First-principles data

crystal & system & method & remark & ionic polarization calculated from formal charges [μC cm⁻²] \\
\hline
perovskite SrTiO3 with 1 Sn for Ti in 8 formula units & stress-free, space group R3, pseudocubic axes a ≤ b ≤ c & r²SCAN+rVV10 & not checked against measurements; the cell is polar, so this may be a frozen ferroelectric's response; omits the quantum motion that keeps real SrTiO3 non-polar; includes local shifts around the defects & 10.9 \\
rutile TiO2 & (110) film clamped to the lattice of SnO2, space group Ima2, the ideal rutile cell's axes a ≤ b & GGA-PBEsol & not checked against measurements; the cell is polar, so this may be a frozen ferroelectric's response; undoped rutile TiO2 comes out much too soft & 60.4 \\
rutile TiO2 supercell (8 formula units) containing 2 oxygen vacancies and 2 Zn substituting for Ti & lowest-energy configuration in the search, zero-stress geometry, symmetry P1, a ≤ b along the parent rutile axes & DFT-LDA & not checked against measurements; the rutile cell is probably only metastable; the cell is polar, so this may be a frozen ferroelectric's response; undoped rutile TiO2 comes out much too soft; includes local shifts around the defects & 19.6 \\
SrTiO3 (perovskite, 4 f.u. cell, 1 Zr in place of Ti) & (001) film, -3% epitaxial strain, P4 structure, pseudocubic cell with a ≤ b & DFT-LDA & not checked against measurements; for one orientation of the dopants; the cell is polar, so this may be a frozen ferroelectric's response; omits the quantum motion that keeps real SrTiO3 non-polar; includes local shifts around the defects & 12.8 \\
SrTiO3 (perovskite, 8 f.u. cell, 4 Ca in place of Sr) & epitaxial (001) film, in-plane biaxial strain of +1%, single quasirandom supercell in space group Pm, a ≤ b in pseudocubic notation & DFT-LDA & not checked against measurements; the perovskite cell's tilts and polarity may come from its cation order; for one orientation of the dopants; the cell is polar, so this may be a frozen ferroelectric's response; omits the quantum motion that keeps real SrTiO3 non-polar; includes local shifts around the defects & 29.3 \\
perovskite SrHfO3 with 1 Hf replaced by Ta and 1 O by N in a supercell of 8 formula units & lowest-energy configuration found, zero stress, space group P1, pseudocubic axes with a ≤ b ≤ c & DFT-LDA & not checked against measurements; the cell is polar, so this may be a frozen ferroelectric's response; includes local shifts around the defects & 2.6 \\
perovskite SrTiO3 with 1 Ti replaced by Ta and 1 O by N in a supercell of 4 formula units & lowest-energy configuration found, zero stress, space group P4, pseudocubic axes with a ≤ b ≤ c & GGA-PBEsol & not checked against measurements; the cell is polar, so this may be a frozen ferroelectric's response; omits the quantum motion that keeps real SrTiO3 non-polar; includes local shifts around the defects & 10.1 \\
rutile TiO2 with 1 Mg for Ti and 2 Ta for Ti in 8 formula units & lowest arrangement found, stress-free, space group Imm2, the ideal rutile cell's axes a ≤ b & GGA-PBEsol & not checked against measurements; functionals disagree on how polar it is; the cell is polar, so this may be a frozen ferroelectric's response; undoped rutile TiO2 comes out much too soft; includes local shifts around the defects & 9.2 \\
rutile TiO2 & (100) film strained 25% of the way to the lattice of RhO2, space group Pnnm, the ideal rutile cell's axes & DFT-LDA & not checked against measurements; functionals disagree on whether it's polar; undoped rutile TiO2 comes out much too soft & 0.0 \\
perovskite BaTiO3 & (001) film at +3% biaxial strain, space group Amm2, pseudocubic axes a ≤ b & GGA-PBEsol & not checked against measurements; the cell is polar, so this may be a frozen ferroelectric's response & 32.5 \\
SrTiO3 (perovskite, 8 f.u. cell, 4 Hf in place of Ti) & one SQS supercell, zero stress, Cc symmetry, apc ≤ bpc ≤ cpc & GGA-PBEsol & not checked against measurements; the cell is polar, so this may be a frozen ferroelectric's response; omits the quantum motion that keeps real SrTiO3 non-polar; includes local shifts around the defects & 11.9 \\
anatase TiO2 co-doped with 1 Gd on Ti and 1 F on O sites per 8 formula units & energetically most favorable arrangement found, no external stress, Cm space group, axes of the anatase parent cell with a ≤ b & r²SCAN+rVV10 & not checked against measurements; the cell is polar, so this may be a frozen ferroelectric's response; includes local shifts around the defects & 5.6 \\
perovskite-structured SrTiO3 with 1 vacancy on the Sr sublattice and 1 on the O sublattice per 8 f.u. & lowest-energy configuration found, zero stress, space group Cm, pseudocubic axes with a ≤ b ≤ c & GGA-PBEsol & not checked against measurements; functionals disagree on whether it's polar; the cell is polar, so this may be a frozen ferroelectric's response; omits the quantum motion that keeps real SrTiO3 non-polar; includes local shifts around the defects & 16.2 \\
anatase TiO2 co-doped with 1 Lu on Ti and 1 F on O sites per 8 formula units & lowest arrangement found, stress-free, space group Cmm2, the ideal anatase cell's axes a ≤ b & r²SCAN+rVV10 & not checked against measurements; the cell is polar, so this may be a frozen ferroelectric's response; includes local shifts around the defects & 4.7 \\
anatase TiO2 co-doped with 1 Bi on Ti and 1 F on O sites per 8 formula units & energetically most favorable arrangement found, no external stress, Cm space group, axes of the anatase parent cell with a ≤ b & DFT-LDA & not checked against measurements; functionals give different space groups; the cell is polar, so this may be a frozen ferroelectric's response; includes local shifts around the defects & 7.5 \\
TiO2/ZrO2 superlattice (rutile phase, (100) stacking) & 2/2 cation-layer stacking, stress-free Pc structure, axes of the ideal rutile cell & GGA-PBEsol & not checked against measurements; the cell is polar, so this may be a frozen ferroelectric's response; undoped rutile TiO2 comes out much too soft & 23.4 \\
rutile TiO2 codoped with 1 Mg_Ti and 2 Ta_Ti per 16 f.u. & lowest-energy config. found, stress = 0, SG Cm, ideal rutile axes, a ≤ b & r²SCAN+rVV10 & not checked against measurements; the rutile cell can't hold a distortion that may lower it; functionals disagree on how polar it is; the cell is polar, so this may be a frozen ferroelectric's response; undoped rutile TiO2 comes out much too soft; includes local shifts around the defects & 2.7 \\
rutile-structured TiO2 with Be-for-Ti and F-for-O substitutions (1 and 2, respectively, per 8-f.u. supercell) & lowest-energy config. found, stress = 0, SG Cm, ideal rutile axes, a ≤ b & DFT-LDA & not checked against measurements; the cell is polar, so this may be a frozen ferroelectric's response; undoped rutile TiO2 comes out much too soft; includes local shifts around the defects & 13.3 \\
Nd-doped rutile TiO2 with 2 Nd replacing Ti and 1 O vacancy per 12 formula units & lowest-energy configuration in the search, zero-stress geometry, symmetry P1, a ≤ b along the parent rutile axes & r²SCAN+rVV10 & not checked against measurements; the rutile cell is partly reconstructed; the rutile cell can't hold a distortion that may lower it; an anion lies between two sites, so this means little; the cell is polar, so this may be a frozen ferroelectric's response; undoped rutile TiO2 comes out much too soft; includes local shifts around the defects & 23.6 \\
perovskite-phase SrTiO3 & (110) film clamped to the lattice of SrIrO3, space group Cc, pseudocubic axes a ≤ b & r²SCAN+rVV10 & not checked against measurements; the cell is polar, so this may be a frozen ferroelectric's response; its symmetry isn't settled; omits the quantum motion that keeps real SrTiO3 non-polar & 14.3 \\
perovskite SrTiO3 with 1 Al for Ti and 1 Nb for Ti in 8 formula units & lowest arrangement found, stress-free, space group Pm, pseudocubic axes a ≤ b ≤ c & DFT-LDA & not checked against measurements; the cell is polar, so this may be a frozen ferroelectric's response; omits the quantum motion that keeps real SrTiO3 non-polar; includes local shifts around the defects & 3.3 \\
perovskite CaTiO3 with 4 Hf for Ti in 8 formula units & one quasi-random cell, stress-free, space group P1, pseudocubic axes a ≤ b ≤ c & DFT-LDA & not checked against measurements; the cell is polar, so this may be a frozen ferroelectric's response; includes local shifts around the defects & 6.7 \\
rutile cell of 8 TiO2 formula units with substitution of 2 V for Ti and 2 N for O & lowest-energy configuration in the search, zero-stress geometry, symmetry P1, a ≤ b along the parent rutile axes & GGA-PBEsol & not checked against measurements; the cell is polar, so this may be a frozen ferroelectric's response; undoped rutile TiO2 comes out much too soft; includes local shifts around the defects & 40.1 \\
Be-doped anatase TiO2 (1 Be substituting for Ti and 1 interstitial Be per 16 formula units) & lowest-energy configuration found, zero stress, space group P1, axes of the ideal anatase cell with a ≤ b & r²SCAN+rVV10 & not checked against measurements; the cell is polar, so this may be a frozen ferroelectric's response; includes local shifts around the defects & 12.3 \\